{"formula": "bare (100) face of TiN", "case": "MoCl5 adsorbed on a full inhibitor layer of p-toluidine (bound by toluidine → C7H8N* + ½ H2; 5.6 per nm²), simulation cell cross-section 1.78 nm²", "xc": "transition-state theory on optB88-vdW//r²SCAN+rVV10", "remark": "not checked against measurements; the adsorbed precursor is ionized, so this holds only at about one per cell; with estimated vibrations", "Arrhenius activation energy of molecular desorption (400 °C) [eV]": 1.13, "log10 of the rate constant of molecular desorption in s⁻¹ (250 °C)": 6.0, "log10 of the rate constant of molecular desorption in s⁻¹ (400 °C)": 8.4, "log10 of the rate constant of molecular desorption in s⁻¹ (550 °C)": 9.9}
{"formula": "amorphous HfO2 with 6.7 OH per nm²", "case": "reaction O-H* + HfCl4 → O-HfCl3* + HCl at a full inhibitor layer of butyl(dimethylamino)dimethylsilane (bound by SiMe2(nBu)(NMe2) + H* → SiC6H15* + C2H7N; 2.5 per nm²), 1.19 nm² cell", "xc": "rev-vdW-DF2//r²SCAN+rVV10", "remark": "not checked against measurements; one patch of a glass that a learned potential made; the top may be a constrained point on the way into the layer", "transition-state energy (relative to the separated reactants) [eV]": 1.35, "shift of the transition-state energy by the inhibitor (inhibited less uninhibited surface, each at its best site) [eV]": 2.67}
{"formula": "clean ruthenium (0001) surface", "case": "reaction [C4H9S]* + AlEt3 → Et* + [C4H9S]AlEt2 (AlEt3 = triethylaluminium) at a full inhibitor layer of butanethiol (bound by BuSH → C4H9S* + ½ H2; 5.7 per nm²), 1.57 nm² supercell, gas pressure 10 Pa", "xc": "transition-state theory on r²SCAN+rVV10", "remark": "not checked against measurements; from a constrained structure, not a true saddle; with estimated vibrations", "Arrhenius activation energy of the reaction from the adsorbed state (250 °C) [eV]": 3.15, "log10 of the prefactor of the reaction from the adsorbed state in s⁻¹ (250 °C)": 10.7, "log10 of the rate constant of the reaction from the adsorbed state in s⁻¹ (250 °C)": -19.7, "log10 of the reaction probability per collision (250 °C)": -33.0}
{"formula": "a-SiO2 with an OH site density of 4.1 sites/nm²", "case": "tetrakis(dimethylamido)hafnium adsorbed on a full inhibitor layer of octylphosphonic acid (bound by OctPO3H2 + OH* → PC8H18O3* + H2O; 4.1 per nm²), simulation cell cross-section 1.45 nm²", "xc": "optB88-vdW//r²SCAN+rVV10", "remark": "not checked against measurements; one patch of a glass that a learned potential made; the slab has a lower form", "molecular adsorption energy (negative if bound) [eV]": -1.10}